Simulation summary

| Compound | System | Method | Remark | Result |
|---|---|---|---|---|
| H-decorated V_Ga near the SiO2/polar-face GaN interface | 3.3 Å deep in GaN, interface 1, Ga-face (0001) GaN/SiO2 | HISS | one site in one model; a metastable level in HSE06; a broken-symmetry spin state; the same calculation in HSE06 missed its lab check | +1/0 trap level above the GaN valence band edge 0.89 eV |
| O_N near the Al2O3/GaN(0001) interface | 0.9 Å deep in GaN, interface 1, Ga-face (0001) GaN/Al2O3 | HSE | one site in one model; one charge is only metastable; this method missed its lab check | +1/0 trap level above the GaN valence band edge 3.69 eV; +1/-1 trap level above the GaN valence band edge 3.24 eV |
| N_O near the Al2SiO5/GaN(0001) interface | interface 1: amorphous Al2SiO5 on the (0001) Ga-terminated face of GaN, site 0.8 Å into the Al2SiO5, bonded to 2 Al + 1 Ga | TASK | one site in one model; one charge is only metastable; the glass itself may hold the carrier; not converged with the cell's size; the same calculation in HSE06 missed its lab check | +3/+2 trap level above the GaN valence band edge -0.69 eV |
| Ga vacancy near the pseudomorphic Al0.5Ga0.5N/GaN(0001) interface | GaN (000-1) N-face against Al0.5Ga0.5N, interface 2, 1.0 Å into Al0.5Ga0.5N, site bonded to 4 N | r²SCAN | one site in one model; one charge is only metastable; the defect moves or rebonds away from this site; the same calculation in HSE06 missed its lab check | +4/+3 trap level above the GaN valence band edge -0.58 eV; +3/0 trap level above the GaN valence band edge -0.12 eV |
| an N vacancy near the interface of Si3N4 on GaN(1-100) | 1.3 Å into the amorphous Si3N4 from interface 2, at a site bonded to 3 Si | TASK | one site in one model; a metastable level in HSE06; the defect moves or rebonds away from this site; not converged with the cell's size; the same calculation in HSE06 missed its lab check | +3/+2 trap level above the GaN valence band edge 1.68 eV; +2/+1 trap level above the GaN valence band edge 1.43 eV |
| near-interfacial oxygen vacancy in the HfO2/GaN(0001) system | depth 3.9 Å in a-HfO2 from interface 2 with the N face (000-1) of GaN, site with 4 Hf neighbours | HSE | one site in one model; one charge is only metastable; the defect moves or rebonds away from this site; a lower structure may be missing; this method missed its lab check | +2/+1 trap level above the GaN valence band edge 4.32 eV; E_CBM(GaN) − ε(+2/+1) -1.11 eV; thermodynamic transition level ε(+2/+1) relative to the valence band maximum of amorphous HfO2 5.20 eV; (+2/+1) charge transition level below the CBM of amorphous HfO2 0.35 eV; +2/0 trap level above the GaN valence band edge 3.50 eV; E_CBM(GaN) − ε(+2/0) -0.28 eV |
| Ga vacancy near the pseudomorphic Al0.25Ga0.75N/GaN(0001) interface | in GaN, 6.2 Å from interface 1 (GaN (0001), Ga face, against Al0.25Ga0.75N), 4 N neighbours | TASK | one site in one model; the same calculation in HSE06 missed its lab check | 0/-1 trap level above the GaN valence band edge 0.89 eV; -1/-2 trap level above the GaN valence band edge 1.31 eV; -2/-3 trap level above the GaN valence band edge 1.74 eV |